{"compound": "tetragonal Pb2TiTeO6", "space_group": "P4mm", "method": "r2SCANh", "heat of formation [eV atom⁻¹]": -1.80}